Calculated properties

r2SCAN gives the Ca–C complex ($\mathrm{Ca_{Al}}$–$\mathrm{C_{O}}$) in α-Al$_{2}$O$_{3}$ [R$\bar{3}$c, no. 167] (in the q = +1 charge state) (remark: such values missed their lab check, which had only other elements) an Al 2p binding energy shift relative to defect-free bulk in the initial-state approximation (single atom 2.2 Å from the defect centre) of -0.29 eV, an Al 2p binding energy shift relative to defect-free bulk in the initial-state approximation (single atom 2.4 Å from the defect centre) of 0.16 eV and an Al 2p binding energy shift relative to defect-free bulk in the initial-state approximation (single atom 2.6 Å from the defect centre) of 0.87 eV.